First-principles data

With r2SCAN meta-GGA, we obtain for ZrTa2SiC2 (P63mc) (on the lattice of ZrTa2AlC2) a density of states within about 0.4 eV of the Fermi level of 0.361 states/eV per atom. Calculations on YAgGa2Al (F222) with r²SCAN+D3(BJ)-ATM yield a density of states within about 0.4 eV of the Fermi level of 0.210 states/eV per atom. Calculations on ordered CdSn0.5Ge0.5As2 (I-42m) with MS1 yield a density of states within about 0.4 eV of the Fermi level of 0.135 states/eV per atom. With r2SCAN meta-GGA, we obtain for CoAl2Cu (P4/mmm) a density of states within about 0.4 eV of the Fermi level of 0.287 states/eV per atom, a spin polarisation near the Fermi level of -4.75 %, a highest zone-centre vibration of the computed cell of 396.5 cm⁻¹ and a largest spin moment on one atom of 0.813 μB. Calculations on HfTa3Rh4 (Cm) with optB88-vdW yield a density of states within about 0.4 eV of the Fermi level of 0.763 states/eV per atom. Calculations on ordered Sn0.25Ge1.75C (P3m1) with r²SCAN+rVV10 yield a density of states within about 0.4 eV of the Fermi level of 0.137 states/eV per atom. Calculations on L10 MnPd (P4/mmm) with SCAN yield a density of states within about 0.4 eV of the Fermi level of 0.403 states/eV per atom and a largest spin moment on one atom of 4.180 μB. In experiments on MnPd (CuAuI type, P4/mmm), the ordered moment is 4.4 μB (for Mn, 298 K, neutron diffraction). Calculations on Sc3Bi2S (C2/m) with DFT-LDA yield a density of states within about 0.4 eV of the Fermi level of 0.438 states/eV per atom. With OFR2, we obtain for ZrTiGe (I4/mmm) a density of states within about 0.4 eV of the Fermi level of 0.982 states/eV per atom. With r2SCAN meta-GGA, we obtain for La8AgAuAl2 (I4/mmm) (+1.5% shear strain between [100] and [001]) a density of states within about 0.4 eV of the Fermi level of 0.961 states/eV per atom, an energy relative to the unstrained cell of 0.560 meV/atom and a shear stress of 0.394 GPa. With r2SCAN meta-GGA, we obtain for Y3Ga5O4 (C2) a density of states within about 0.4 eV of the Fermi level of 0.273 states/eV per atom. Calculations on Ta4NbMo2 (Cmmm) with HSE06 hybrid DFT yield a density of states within about 0.4 eV of the Fermi level of 0.658 states/eV per atom, a shear modulus (Hill average) of 48.84 GPa, a Young's modulus (Hill average) of 136.3 GPa, an energy of mixing from Ta4Nb3 and Ta4Mo3 in the P6/mmm structure of -9.083 meV/atom, a Poisson's ratio (Hill average) of 0.395 and a longitudinal speed of sound in a polycrystal of 4.565 km/s. Calculations on ordered CdCuS1.75Se0.25 (P3m1) with r2SCAN meta-GGA yield a density of states within about 0.4 eV of the Fermi level of 0.629 states/eV per atom. Calculations on Pd2AlGaTe8 (P-1) with r2SCAN meta-GGA (remark: doubtful: this method may have relaxed the cell to another structure than the given one) yield a density of states within about 0.4 eV of the Fermi level of 0.446 states/eV per atom, a shear modulus (Hill average) of 15.42 GPa, a Young's modulus (Hill average) of 41.56 GPa, a highest zone-centre vibration of the computed cell of 268.3 cm⁻¹ and an energy of mixing from PdAlTe4 and PdGaTe4 in the C2/m structure of 1.668 meV/atom. With optB88-vdW, we obtain for ordered Zr0.75Ti0.25Se0.5Te1.5 (P2/m) (+1% biaxial strain in the (001) plane) a density of states within about 0.4 eV of the Fermi level of 0.359 states/eV per atom. Calculations on AgAu2Cu2 (C2/m) with r²SCAN+SOC yield a density of states within about 0.4 eV of the Fermi level of 0.274 states/eV per atom and an energy of mixing from Au3Cu2 and Ag3Cu2 in the C2/m structure of -30.69 meV/atom. Calculations on Hf4SnPbAs6 (I-42m) (+1.6% biaxial strain in the (100) plane, other dimensions held) with HSE06 hybrid DFT (remark: doubtful) yield a density of states within about 0.4 eV of the Fermi level of 0.360 states/eV per atom and an energy relative to the unstrained cell of 8.709 meV/atom. With BEEF-vdW, we obtain for CoNi3Si8 (Pm-3m) (-2.25% uniaxial strain along [110]) a density of states within about 0.4 eV of the Fermi level of 0.196 states/eV per atom, an energy relative to the unstrained cell of 4.233 meV/atom and a uniaxial stress, positive in tension of -4.387 GPa. With r²SCAN+SOC, we obtain for V3PdCu (Fmm2) a density of states within about 0.4 eV of the Fermi level of 0.874 states/eV per atom. With DFT (PBEsol), we obtain for Ti4Nb7Mo (I4/mmm) a density of states within about 0.4 eV of the Fermi level of 1.529 states/eV per atom. With r2SCAN meta-GGA, we obtain for Cu3CdZn2S6 (P3m1) a density of states within about 0.4 eV of the Fermi level of 0.530 states/eV per atom. Calculations on La6As2SbBi3 (C2/m) (at 3 GPa) with optB88-vdW yield a density of states within about 0.4 eV of the Fermi level of 0.218 states/eV per atom. With DFT (PBEsol), we obtain for Cu2Ni2AgAuIn4 (Cm) a density of states within about 0.4 eV of the Fermi level of 0.423 states/eV per atom, a shear modulus (Hill average) of 39.38 GPa, a Young's modulus (Hill average) of 105.7 GPa, a highest zone-centre vibration of the computed cell of 240.8 cm⁻¹, an energy of mixing from CuNiAgIn2 and CuNiAuIn2 in the P3m1 structure of 0.503 meV/atom and a Poisson's ratio (Hill average) of 0.342. With HSE06 hybrid DFT, we obtain for Ti3Nb2AlRu6 (C2/m) a density of states within about 0.4 eV of the Fermi level of 0.223 states/eV per atom, a highest zone-centre vibration of the computed cell of 334.3 cm⁻¹ and an energy of mixing from TiNbRu2 and TiAlRu2 in the P4/mmm structure of -96.47 meV/atom.